Computed values

r²SCAN, with a core hole predicts that palladium(II) selenide in P42/m has a mean E_B(Pd 3d5/2) with the core hole included of 336.11 eV and a maximum Pd 3d5/2 BE difference between sites of 0.00 eV.